Calculated properties

Crystal & Symmetry & System & Method & Remark & Result \\
\hline
intermetallic Co4Ni & Immm & - & HSE06 hybrid DFT & doubtful: the cells may be in different spin or electronic states, so their differences needn't come from the stated change & N(E) within ~0.2 eV of E_F 0.330 states/eV per atom; degree of spin polarisation around E_F -33.46 %; highest spin magnetic moment among all atomic sites 2.063 Bohr magnetons \\
Fr3Ag3Sb2 & R-3m & - & HSE06 hybrid DFT & - & ΔH_f -0.4 eV atom⁻¹ \\
Na2AgSbCl6 & R3 & - & r2SCAN meta-GGA & - & calculated max. energy gap near E_F 2.710 eV; calculated HOMO-LUMO gap 2.710 eV \\
intermetallic VCo3 & Pm-3m & - & PBEsol+DMFT & - & largest local d moment surviving at long times in the paramagnet 0.200 Bohr magnetons; largest equal-time local magnetic moment of any d shell 1.839 Bohr magnetons; effective mass enhancement 1.485 \\
Ag12AlGa5 & P-62m & - & HSE12s & - & calculated energy band gap 0.0 eV \\
rock-salt ZnO & Fm-3m & Na substituting for Zn, 1 in 27 & HSE06 hybrid DFT & doubtful & net μ_spin per cell 1 Bohr magnetons \\
Ba2ZnO2Cl2 & C2/m & neutral Zn-site vacancy, supercell size: 28 atoms & r²SCAN+rVV10 & - & net μ_spin per cell 2 Bohr magnetons; highest spin magnetic moment among all atomic sites 0.910 Bohr magnetons \\
barium hafnium ruthenium oxide (Ba4HfRu3O12) & R-3m & - & MACE-MPA-0 (machine-learned potential) & - & second-order elastic constant C44 23.51 GPa; Hill-averaged Poisson ratio 0.338; polycrystalline longitudinal elastic wave velocity v_l 4.806 km s⁻¹; polycrystalline transverse sound velocity 2.379 km s⁻¹; Debye temperature from elastic constants 325.8 K \\
calcium gold zinc silicide (Ca2AuZn4Si3) & P-4m2 & - & BEEF-vdW & - & N(E) within ~0.4 eV of E_F 0.262 states/eV per atom \\
2H-CrS2 & - & neutral S self-interstitial, Cr-rich limit, 24-atom supercell & rVV10 & - & formation energy E_f 3.0 eV \\
L12 FePt3 & Pm-3m & Hf substituting for Pt, 1 in 24 & DFT (PBEsol) & not the ground state; doubtful & net μ_spin per cell 32.04 Bohr magnetons \\
Ru5Ni2Al7 & P4/mmm & - & BEEF-vdW & - & N(E) within ~0.4 eV of E_F 0.598 states/eV per atom \\